Simulation summary

* SnTeS4 in P2/m, #10: HSE06+D3 mean interlayer distance 6.080 Å
* ordered WS1.5Te0.5 in C2/m, #12: r²SCAN+D3(BJ) mean interlayer distance 6.511 Å
* ordered Sn0.8Ge0.2Se2 in C2/m, #12: HSE06+D3 mean interlayer distance 6.336 Å
* SnGeSe3 in P21/c, #14: r²SCAN+rVV10 mean interlayer distance 7.234 Å
* NbFe2Te3 in P21/m, #11: rVV10 mean interlayer distance 7.139 Å
* In2Ga2S3Se in Cm, #8: HSE06+D3 mean interlayer distance 8.204 Å
* LiSO3F (lithium fluorosulfonate) in C2/m, #12: r²SCAN+rVV10 mean interlayer distance 4.645 Å
* Tl5InS4 in C2/m: r²SCAN+rVV10 mean interlayer distance 8.420 Å
* AgBrCl in Cm, #8: r²SCAN+D3(BJ) mean interlayer distance 5.743 Å
* In2SSeTe in Cm, #8: rVV10 mean interlayer distance 9.767 Å
* NbTeI3 in P2/c, #13: r²SCAN+D3(BJ) mean interlayer distance 7.476 Å
* HfMoSn2Se8 in C2/m, #12: r²SCAN+rVV10 (remark: not the ground state) mean interlayer distance 6.040 Å
* HfZr2STe5 in Cm, #8: r²SCAN+D3(BJ) mean interlayer distance 6.719 Å